Computed values

At the r2SCAN+rVV10 level, Sb2O3F3 (Amm2) shows a volume of 17.6 Å^3/atom.
According to r2SCAN meta-GGA, PaTcGe (Pnma) has a volume of 18.8 Å^3/atom.